Crystal & Space group & System & Theory & Remark & Result \\
\hline
gaseous RuS2 & - & name: ruthenium disulfide & r2SCAN-D4//ωB97X-D3(BJ) & not checked against measurements; the double hybrid and the other functionals disagree; a ground state's spin is unsure & ionization energy without geometry relaxation 8.55 eV \\
NiAl & Pm-3m, no. 221 & gallium substituting for nickel (Ga_Ni) & PBEsol on r2SCAN geometries & not checked against measurements & Ga impurity formation energy, referenced to bulk Ga and bulk Ni 1.76 eV \\
gas-phase dissociative ionization e⁻ + GeH2(py) → GeH2 + pyridine⁺ + 2 e⁻ & - & py: pyridine & ωB97M-V//ωB97X-D3(BJ) & not checked against measurements & 0 K thermochemical limit for the reaction 10.14 eV \\
3C-SiC & - & hydrogen interstitial (H_i) & DD-RSH-CAM & - & nearest-neighbor H-C distance (charge state +1) 1.11 Å; nearest-neighbor H-Si distance (charge state -1) 1.82 Å \\
scission of surface-bound HCOOH into surface-bound HCO and OH on Mo(111) & - & - & r2SCAN+rVV10//rev-vdW-DF2 & not checked against measurements & ΔEr (each adsorbed species calculated separately) -0.86 eV \\
gas-phase oxidative addition Pt(CH3)2(cod) + HI → PtH(CH3)2(cod)I & - & cod: 1,5-cyclooctadiene & r2SCAN-D4//ωB97X-D3(BJ) & the same calculation in ωB97M-V missed its lab check on transition metals' reaction enthalpies; a species has a lower, rearranged form; the path may end in a higher isomer of the product & ΔHr(T = 298 K) -37.4 kJ/mol \\
LaAuAl3 & I4mm & r2SCAN structure & PBEsol + Boltzmann transport with a constant mean free path & the same calculation in r2SCAN missed its lab check & Hall carrier concentration nH at 295 K (from the magnitude of the mean RH) 1.61 ×10²² cm⁻³; Hall mobility μH at 295 K per nanometer of mean free path 1.72 cm2/V·s \\
amorphous In-Ga-Zn oxide (In:Ga:Zn = 1:2:1) & - & Ga atom (bonded to 5 O; 2.75 Å from the defect) at an O vacancy (charge +2; the missing O was bonded to 1 Ga and 3 Zn; nearest metals Zn at 2.2 Å, Zn at 2.4 Å, Ga at 2.7 Å, Zn at 2.9 Å and In at 3.5 Å) & HSE06 on r2SCAN geometries & such values missed their lab check; a learned potential made the glass; the sign means little, as η is near 1 & ⁷¹Ga quadrupolar coupling constant C_Q 16.8 MHz \\
amorphous In-Ga-Zn oxide (In:Ga:Zn = 5:1:6) & - & In atom (bonded to 5 O; 2.04 Å from the defect) at an O vacancy holding one H (charge -1; as H on metal; the missing O was bonded to 1 In and 3 Zn; nearest metals Zn at 1.6 Å, Zn at 1.8 Å, In at 2.0 Å, Zn at 2.2 Å and Zn at 3.1 Å) & LAK on r2SCAN geometries & such values missed their lab check, which had only other elements; a learned potential made the glass; it may ionize in a larger cell; metals trap two of the electrons, and in HSE06 such forms are almost never as stable as charge +1 & ¹¹⁵In C_Q 251 MHz \\
gaseous Nb(NtBu)H3 & - & - & PBE0-D3(BJ) & - & molecular dipole moment 0.61 D; HOMO eigenvalue -7.90 eV; theoretical HOMO-LUMO separation 6.01 eV; zero-point energy (ZPE) 383.0 kJ/mol; entropy at 298 K and standard pressure 382 J/(mol K); harmonic IR peak position of the most intense band 1762 cm-1 \\
amorphous In2O3 (a-In2O3) & - & O atom (bonded to 4 In; 2.83 Å from the defect) at an O vacancy holding two H (charge +2; as one H on metal and a hydroxyl; the missing O was bonded to 4 In; nearest metals In at 1.9 Å, In at 2.2 Å, In at 2.3 Å, In at 2.5 Å and In at 3.7 Å) & r²SCAN & such values missed their lab check; a learned potential made the glass; the sign means little, as η is near 1 & nuclear quadrupole coupling constant C_Q of ¹⁷O 2.81 MHz; electric-field-gradient (EFG) asymmetry η 0.94 \\
Zr-site Ir in amorphous Ni50Zr50 & - & unweighted average over sites & r²SCAN & a learned potential made the glass & net Bader charge of Ir -1.52 e; Bader region volume of the Ir atom 22.8 Å³; atomic magnetic moment of Ir 0.0 μ_B; d_min(Ir–X), X = any neighbouring atom 2.56 Å \\
amorphous In-Ga-Zn oxide (In:Ga:Zn = 10:1:1) & - & O atom (bonded to 2 In, 1 Ga and 1 Zn; 3.91 Å from the defect) at interstitial H (charge +1; as a hydroxyl; nearest metals In at 2.5 Å, In at 2.7 Å, Ga at 2.7 Å, In at 2.8 Å and In at 2.9 Å) & HSE06 on r2SCAN geometries & such values missed their lab check; a learned potential made the glass; includes a lasting rearrangement of the glass & nuclear quadrupole coupling constant C_Q of ¹⁷O 2.13 MHz \\
Be–Cs pair (neutral atoms, isolated) & - & most stable electronic state found, E = 0 for the dissociated atoms & scalar-relativistic LDA & not checked against measurements & two-body interaction energy at 2.6 Å separation 0.300 eV; two-body interaction energy at 2.8 Å separation 0.075 eV; two-body interaction energy at 3 Å separation -0.160 eV; two-body interaction energy at 3.25 Å separation -0.347 eV \\
β-Si3N4 & - & iron substituting for silicon (Fe_Si), isotropic average, defect density 1e20 cm-3, -1 charge state, 5 unpaired spins, electron-phonon scattering not included & PBEsol (partly with r2SCAN force constants) + T-matrix and Boltzmann transport & the same calculation in r2SCAN missed its lab check on dopants that give free carriers; leaves out scattering by the defect's spin or reorientation; this method makes the pure crystal's conductivity far too high & κL (300 K, defect mass perturbation only) 124 W/(m·K) \\
cubic GaAs & - & sodium interstitial (Na_i), at the global minimum of its migration energy profile & HSE & the same calculation in r2SCAN missed its lab check & triply degenerate eigenvalue of the elastic dipole tensor (q = +1, EF = Ev, > 0 for dilatation of the crystal) 7.3 eV \\
O vacancy in the vicinity of the a-InGa3Zn2O8/a-HfO2 interface & - & 2.0 Å into the amorphous HfO2 from interface 1, total charge +1, reaction: H in the O vacancy → the vacancy + H on a nearby anion & HSE & one path at one site in one model; may include a change elsewhere in the stack; not checked against measurements & forward activation energy 1.57 eV \\
gas-phase negative ion formation via e⁻ + RuO4 → RuO3⁻ + O & - & - & PBE0-D3(BJ)//ωB97X-D3(BJ) & not checked against measurements & 0 K thermochemical limit for the reaction 0.63 eV \\
clean TiN(100) surface & - & reaction SiMe3(NHSiMe3) → SiMe3* + NHSiMe3* (SiMe3(NHSiMe3) = hexamethyldisilazane), surface cell area 1.16 nm² & optB88-vdW//r2SCAN+rVV10 & r2SCAN+rVV10 missed its lab check on barriers; crowded by its periodic images & activation barrier from the adsorbed state 1.39 eV; apparent activation energy relative to the separated reactants 0.40 eV \\
Cu(111) (clean) vs. a-SiO2 (4.1 OH nm⁻²) & - & initial uptake of (cyclopentadienyl)tris(dimethylamido)hafnium after the inhibitor 1,2,4-triazole (100 Pa; a full layer wherever it stays), partial pressure of the precursor: 10 Pa & transition-state theory on rev-vdW-DF2//r2SCAN+rVV10 (no better than guessing on published processes) & this method missed its lab check on sticking probabilities; first steps on ideal surfaces, not a film's selectivity; one patch of a glass that a learned potential made; the slab has a lower form; this approach missed its lab check on selectivity; uptake on Cu(111) is rough & log10(R_Cu(111)/R_SiO2) for uptake at 150 °C -8.2; log10(R_Cu(111)/R_SiO2) for uptake at 250 °C -7.9; log10(R_Cu(111)/R_SiO2) for uptake at 350 °C -7.6 \\
the reaction SiI* + H* → HI* + Si* on Si-terminated NbSi2(10-12) & - & - & harmonic transition-state theory on optB88-vdW//rev-vdW-DF2 & the same calculation in rev-vdW-DF2 missed its lab check on barriers; the saddle is mainly another motion than the bond's breaking & log10(k_rev/s⁻¹) at 300 °C, per site at unit coverages 8.9 \\
wurtzite GaN & P6_3mc, no. 186 & nitrogen self-interstitial (N_i), charge +3, atom: Ga with 3 N at 1.87 to 1.88 Å, 2.5 Å from the defect & HSE06 ΔSCF on r2SCAN geometries & such values missed their lab check, which had only other elements & Ga 2p core-level shift relative to the perfect crystal 2.11 eV \\
bare HfO2(-111) slab of the monoclinic polymorph & - & reaction SiMe3Cl → SiMe3* + Cl* (dissociative adsorption), 1.31 nm² supercell & r2SCAN+rVV10 & not checked against measurements & ΔE_ads before reaction (negative if bound) -0.85 eV; reaction energy relative to the separated reactants -2.21 eV \\
the reaction CH3NC(CH3)NCH* → CH3CNCH3* + HCN* on Ru(10-11) & - & - & RPBE//rev-vdW-DF2 & - & activation energy (Ea) relative to the adsorbed reactant state 0.83 eV \\
tetragonal (P42/nmc) ZrO2:Sb with Sb at a cation-site fraction of 12.5% and compensating V_O at an O-site fraction of 3.12% & - & zero external stress, random alloy modelled by one Zr28Sb4O62 SQS & HSE06 on r2SCAN+rVV10 geometries & the same calculation in r2SCAN+rVV10 missed its lab check; the tetragonal cell is distorted, and is tetragonal only on average & relative energy (polar Pca2_1 phase = 0) -21.1 meV per formula unit \\
Ce-doped monoclinic ZrO2 (P21/c) with 6.25% of cation sites substituted & - & zero external stress, random alloy modelled by one Zr30Ce2O64 SQS & HSE & not checked against measurements & smallest pseudocubic lattice constant 5.178 Å; middle pseudocubic lattice parameter 5.211 Å; largest of the three pseudocubic cell lengths 5.353 Å \\
Si–O bond cleavage in Si(OSiH3)2F-OSiH3 (a cluster model of SiO2) by H2PO4⁻ in aqueous solution & - & 3 additional explicit H₂O, etchant at 1 mol L⁻¹, associative reaction path & B3LYP-D4/C-PCM & this method missed its lab check & increase in Gibbs energy at 25 °C across the pair of points setting the barrier in ωB97M-V 48.9 kJ/mol \\
bcc Ta & - & ruthenium-vacancy complex (V_Ta–Ru_Ta), at the global minimum of its migration energy profile & RPBE & the same calculation in PBEsol missed its lab check & relaxation volume -13.8 Å³ \\
elementary step CH3CH2CH* → CH3CH2C* + H* on the Si-terminated (011) surface of PtSi (axes b < a < c) & - & - & harmonic transition-state theory on optB88-vdW//rev-vdW-DF2 & the same calculation in rev-vdW-DF2 missed its lab check on barriers; the surface itself rearranges & log10(k_rev/s⁻¹) at 300 °C, per site at unit coverages 2.4 \\
the aqueous cleavage of the Si-N bond of Si(OH)F2-NHSiH3 (a cluster model of silicon nitride) by H3PO4 & - & 3 further explicit waters, etchant at 1 mol/L, associative path & LC-ωPBE-D3(BJ)/SMD//B3LYP-D4 & this method missed its lab check; ωB97M-V's Si-N barriers are far below those from measured etch rates & effective activation Gibbs energy at 25 °C (maximum rise above the lowest preceding minimum, reactants included) 27.2 kJ/mol; log10 of the Eyring rate constant per bond (s⁻¹) at 25 °C and 1 M etchant 8.0 \\
H atom loss on electron ionization of gaseous HSCH2CH2SH leaving a rearranged HSCH2CH2S⁺ cation and 2 free electrons & - & parent molecule: 1,2-ethanedithiol & PBE0-D3(BJ)//ωB97X-D3(BJ) & not checked against measurements & 0 K thermochemical limit for the reaction 10.22 eV \\
gaseous BO2⁺ & - & triplet, cation of: boron dioxide & ωB97X-D3(BJ) & - & harmonic normal-mode frequency no. 1 of 4 counted from the lowest 349 cm-1; harmonic normal-mode frequency no. 2 of 4 counted from the lowest 351 cm-1; harmonic normal-mode frequency no. 3 of 4 counted from the lowest 968 cm-1; harmonic normal-mode frequency no. 4 of 4 counted from the lowest 1716 cm-1 \\